First-principles data

Calculations on the first intermediate in the aqueous cleavage of the B-O bond of BF2-OSi(OH)3 (a cluster model of borosilicate glass) by two HF (3 further explicit waters, etchant at 1 mol/L, its parts already together, associative path; at this point: adduct) with ωB97M-V/SMD//B3LYP-D4 yield a B-O Wiberg bond order (bond to the leaving group) of 0.79, an IAO charge on the central B atom of 1.06 e and an IAO partial charge of the leaving oxygen atom of -0.92 e.
Calculations on the intermediate in the aqueous cleavage of the B-O bond of B(OH)2-OSi(OH)3 (a cluster model of borosilicate glass) by HF2⁻ (1 further explicit water, etchant at 1 mol/L, associative path; at this point: adduct) with ωB97M-V/SMD//B3LYP-D4 yield a B-O Wiberg bond order (bond to the leaving group) of 0.80, an IAO charge on the central B atom of 0.96 e, an IAO partial charge of the leaving oxygen atom of -0.92 e and a B-F WBO (newly formed bond) of 0.70.
With ωB97M-V/SMD//B3LYP-D4, we obtain for the first intermediate in the aqueous cleavage of the B-O bond of B(OH)F-OSi(OH)3 (a cluster model of borosilicate glass) by HF2⁻ with NH4⁺ (3 further explicit waters, etchant at 1 mol/L, its parts already together, associative path; at this point: adduct) a B-O Wiberg bond order (bond to the leaving group) of 0.79, an IAO charge on the central B atom of 1.01 e and an IAO partial charge of the leaving oxygen atom of -0.91 e.
With ωB97M-V/SMD//B3LYP-D4, we obtain for the third transition state in the aqueous cleavage of the B-O bond of BF2-OSi(OH)3 (a cluster model of borosilicate glass) by H3PO4 with H3O⁺ (3 further explicit waters, etchant at 1 mol/L, its parts already together, associative path; at this point: B-O breaks) a B-O Wiberg bond order (bond to the leaving group) of 0.16, an IAO charge on the central B atom of 1.11 e and an IAO partial charge of the leaving oxygen atom of -0.83 e.